Simulation summary

SrZn₂F₆ (C2/m), under biaxial strain of -1.2% in the (001) plane / DFT (PBEsol) / lowest optical phonon at the zone centre (negative if imaginary) 72.48 cm⁻¹ / mean electronic relative permittivity 2.291 / long-wavelength refractive index (mean over directions) 1.513
BaPd₂Sn (R-3m), at the lattice parameters of BaRh₂Sn / DFT (PBEsol) / lowest optical phonon at the zone centre (negative if imaginary) 57.73 cm⁻¹
Cu₂CdGeS₂Te₂ (Fmm2) / DFT (PBEsol) / lowest optical phonon at the zone centre (negative if imaginary) 42.55 cm⁻¹
As₄Se₅ (P2₁/m), under 1.5 GPa / r²SCAN+D3(BJ) / lowest optical phonon at the zone centre (negative if imaginary) 23.80 cm⁻¹
ordered In₀.₇₅Ga₀.₂₅Sb (R-3m) / PET-OMat-S (machine-learned potential) / lowest optical phonon at the zone centre (negative if imaginary) 30.71 cm⁻¹
Ba₃Sr₄O₇ (Immm), [001] axis strained uniaxially by -3.6% / DFT (r2SCAN) / lowest optical phonon at the zone centre (negative if imaginary) 48.99 cm⁻¹ / mean electronic relative permittivity 3.716 / long-wavelength refractive index (mean over directions) 1.928
PbAg₂Se₂ (P-3m1) / DFT (PBEsol) / lowest optical phonon at the zone centre (negative if imaginary) 51.53 cm⁻¹
Co₇Au (Fm-3m) / MACE-MPA-0 (machine-learned potential) / lowest optical phonon at the zone centre (negative if imaginary) 74.07 cm⁻¹
ordered GaTe₀.₅S₀.₅ (P6₃mc), under 4 GPa / vdW-DF3-opt1 / lowest optical phonon at the zone centre (negative if imaginary) 28.89 cm⁻¹
InAl₃P₃Bi (P3m1), under 1.5 GPa / PET-MAD-S 1.6 (machine-learned potential) / lowest optical phonon at the zone centre (negative if imaginary) 41.63 cm⁻¹
AgHg₂GaSe₃S (Cm) / DFT (r2SCAN) / lowest optical phonon at the zone centre (negative if imaginary) 18.27 cm⁻¹
Ag₂CdSnTe₃Se (Cm) / DFT (r2SCAN) / lowest optical phonon at the zone centre (negative if imaginary) 27.21 cm⁻¹